First-principles data

| Formula | Space group | Functional | Result |
|---|---|---|---|
| Ca2CdP2 | Cmc21 | DFT-r2SCAN | ⟨V_Bader⟩(Ca) 14.5 Å³; ⟨V_Bader⟩(Cd) 20.8 Å³; ⟨V_Bader⟩(P) 34.5 Å³ |
| CoLa2Y | Pnma, #62 | DFT-r2SCAN | ⟨V_Bader⟩(La) 31.2 Å³; ⟨V_Bader⟩(Y) 25.1 Å³; ⟨V_Bader⟩(Co) 28.3 Å³ |
| ordered In0.75Ga0.25 | P4/mmm, #123 | DFT-r2SCAN | ⟨V_Bader⟩(In) 25.2 Å³; ⟨V_Bader⟩(Ga) 21.4 Å³ |
| Tl2CdF8 | C2/m | DFT-r2SCAN | ⟨V_Bader⟩(Tl) 14.6 Å³; ⟨V_Bader⟩(Cd) 14.7 Å³; ⟨V_Bader⟩(F) 15.3 Å³ |
| CeS6Sb3 | P21/m, #11 | r2SCAN+rVV10 | ⟨V_Bader⟩(Ce) 19.3 Å³; ⟨V_Bader⟩(Sb) 23.3 Å³; ⟨V_Bader⟩(S) 27.1 Å³ |
| Tl2BiGaI6 | R3 | r2SCAN+rVV10 | ⟨V_Bader⟩(Tl) 36.0 Å³; ⟨V_Bader⟩(Bi) 24.6 Å³; ⟨V_Bader⟩(Ga) 21.9 Å³; ⟨V_Bader⟩(I) 50.6 Å³ |
| IrRh2Zr | P4/mmm, #123 | DFT-r2SCAN | ⟨V_Bader⟩(Zr) 11.4 Å³; ⟨V_Bader⟩(Rh) 15.8 Å³; ⟨V_Bader⟩(Ir) 18.2 Å³ |
| MgMo6S8 | R-3 | DFT-r2SCAN | ⟨V_Bader⟩(Mg) 7.3 Å³; ⟨V_Bader⟩(Mo) 13.1 Å³; ⟨V_Bader⟩(S) 23.5 Å³ |